DFT results

formula & space group & method & remark & result \\
\hline
AuScSi & P63mc, hexagonal & r²SCAN & - & plasma frequency 1.21 eV; rms Fermi velocity 2.49 ×10⁵ m/s; resistivity times mean free path 145 ×10⁻¹⁶ Ω m²; lowest plasma frequency 0.84 eV; highest plasma frequency 1.35 eV; resistivity times mean free path along best axis 139 ×10⁻¹⁶ Ω m² \\
InMg2O6W & P1, triclinic & r²SCAN+U & - & elastic constant (C11) 292 GPa; elastic constant (C12) 131 GPa; elastic constant (C13) 102 GPa; elastic constant (C22) 274 GPa; elastic constant (C23) 112 GPa; elastic constant (C33) 258 GPa \\
BiBr6RbSn & P312, trigonal & r²SCAN+rVV10 shifted to the HSE06 gap & - & refractive index at 589 nm (across c) 2.16; refractive index at 589 nm (along c) 2.13 \\
GaHfNi6 & P4/mmm, tetragonal & r²SCAN & - & mean Bader basin volume (Hf) 11.8 Å³; mean Bader basin volume (Ni) 11.9 Å³; mean Bader basin volume (Ga) 11.1 Å³ \\
AuIn4Zr5 & P4/mmm, tetragonal & r²SCAN & - & unscreened plasma energy of free electrons 4.11 eV; least unscreened plasma energy over polarisations 2.78 eV; lowest plasmon 14.20 eV; sunlight absorbed by an opaque piece 45 %; daylight through a 10 nm film 29 %; width of hyperbolic range 0.00 eV \\
RbPuSnTe3 & P21/m & r²SCAN+rVV10 & - & sizes of spin moments (with spin-orbit coupling, Pu) 4.78 μB; net spin moment (with spin-orbit coupling) 4.87 μB per formula unit \\
BaRhSn5 & P4/mmm, tetragonal & r²SCAN & - & volume 26.2 Å³ per atom \\
HfTi4Ru5 & P4/mmm & r²SCAN & - & resistivity times mean free path along worst axis 21.5 ×10⁻¹⁶ Ω m² \\
Mo2Co3Ga & P63/mmc & r²SCAN & - & log moment slope with log volume 0.74; hydrostatic bulk modulus 221 GPa \\
Ni7Th2 & R-3m, rhombohedral & r²SCAN & - & formation energy -0.38 eV per atom \\
Pd7InSn2 & I4/mmm & r²SCAN & - & formation energy -0.46 eV per atom \\
Mg4Pt5Zn & P4/mmm, tetragonal & r²SCAN & - & interband ε2 (0.5 eV) 39; interband ε2 (0.75 eV) 16; interband ε2 (1 eV) 16; interband ε2 (1.25 eV) 20; interband ε2 (1.5 eV) 21; interband ε2 (2 eV) 15 \\
La3Mg3Pd2Pt & P-62m, hexagonal & r²SCAN & - & absorption of a small sphere in water (400 to 700 nm) 25 μm²/μm³; absorption of a small sphere in water (700 to 1350 nm) 5.4 μm²/μm³ \\
As2HfSc & R-3m, rhombohedral & r²SCAN & metallic, and in good metals electrons carry most of the heat & bulk over shear modulus 1.59; longitudinal sound speed 5.13 km/s; transverse sound speed 3.00 km/s; mean sound speed 3.33 km/s; Debye temperature 365 K; minimum lattice thermal conductivity 0.84 W/(m K) \\
C12H12Cl4N2Pt & P-1, triclinic & r²SCAN+rVV10 & - & electron density of states mass 4.4 m_e; effective density of conduction states at 300 K 2.3e+20 per cm³; distance to the next conduction band 1.32 eV; hole mass 21 m_e; hole density of states mass 22 m_e; effective density of valence states at 300 K 2.6e+21 per cm³ \\
AgAu2InSr & I-4m2, tetragonal & r²SCAN & - & nearest neighbours (Au–Au) 2.73 Å; nearest neighbours (Ag–Au) 2.83 Å; nearest neighbours (Au–In) 2.83 Å; nearest neighbours (Sr–Au) 3.33 Å \\
PbMnNpO5 & P-1 & r²SCAN+U & - & electrons per atom (filled shells, Pb 6s) 1.8; band centre from the valence band top (filled shells, Pb 6s) -5.90 eV; electrons per atom (filled shells, Pb 6p) 0.9; band centre from the valence band top (filled shells, Pb 6p) -3.41 eV; electrons per atom (filled shells, Mn 3d) 5.1; band centre from the valence band top (filled shells, Mn 3d) -2.30 eV \\
ScY3 & P-6m2, hexagonal & r²SCAN & - & magnetisation 0.25 T; spin polarisation at Fermi level 0.0 % \\
LaZnAl2 & Pnma & r²SCAN & - & permittivity at 633 nm (ε1) 5.0; permittivity at 633 nm (ε2) 22 \\
InTaTi6 & R-3m, rhombohedral & r²SCAN & - & mean Bader basin volume (Ti) 14.5 Å³; mean Bader basin volume (Ta) 29.4 Å³; mean Bader basin volume (In) 28.8 Å³ \\
C10H10CoI & Cmcm, orthorhombic & r²SCAN+rVV10 & - & quadrupole coupling size (I) 18.6 MHz; highest NQR line (I) 5.50 MHz \\
Na2LaNpS4 & P2/m & r²SCAN & - & field gradient Vzz (La) 5.07 ×10²¹ V/m²; field gradient's asymmetry (La) 0.20; quadrupole coupling size (La) 25.2 MHz; highest NQR line (La) 5.39 MHz \\
Br5NiTl2 & I4mm, tetragonal & r²SCAN+U+rVV10 & - & calculated band gap 0.16 eV \\
Br8CsV2 & P-1, triclinic & r²SCAN+U+rVV10 & - & resistivity times mean free path along worst axis 513 ×10⁻¹⁶ Ω m²; spin polarisation of current 100 % \\
RbTaF6 & R-3 & r²SCAN & - & cohesive energy with spin-orbit coupling 5.21 eV/atom \\
S5V3 & P-1, triclinic & r²SCAN & - & log moment slope with log volume 0.35; hydrostatic bulk modulus 64.0 GPa \\
GeIrPr & Pnma, orthorhombic & r²SCAN & - & reflectance (450 nm) 47 %; reflectance (550 nm) 45 %; reflectance (633 nm) 44 %; reflectance (650 nm) 45 % \\
Nb5Ta7 & Cmmm, orthorhombic & r²SCAN & - & shear modulus 43.7 GPa; Young's modulus 122 GPa; Poisson ratio 0.39; density 13.3 g/cm³; hydrostatic bulk modulus 191 GPa; universal anisotropy index 0.21 \\
MnO6RhTi & P-31c, trigonal & r²SCAN+U & - & quadrupole coupling size (O) 5.56 MHz; highest NQR line (O) 1.55 MHz \\
BaCu2P4 & Fddd, orthorhombic & r²SCAN & - & electrons per atom (filled shells, Ba 5p) 6.0; band centre from the Fermi level (filled shells, Ba 5p) -13.69 eV; electrons per atom (filled shells, Cu 3d) 9.7; band centre from the Fermi level (filled shells, Cu 3d) -3.56 eV; electrons per atom (filled shells, P 3p) 3.9; band centre from the Fermi level (filled shells, P 3p) -4.42 eV \\
AsAu2BiK4 & Amm2, orthorhombic & r²SCAN+rVV10 & - & electrons per atom (filled shells, K 3p) 6.0; band centre from the valence band top (filled shells, K 3p) -14.77 eV; electrons per atom (filled shells, Au 5d) 9.8; band centre from the valence band top (filled shells, Au 5d) -3.72 eV; electrons per atom (filled shells, Bi 6s) 1.8; band centre from the valence band top (filled shells, Bi 6s) -10.18 eV \\
AuCa4Pd3 & Pmm2, orthorhombic & r²SCAN & - & resistivity times mean free path along worst axis 26.0 ×10⁻¹⁶ Ω m² \\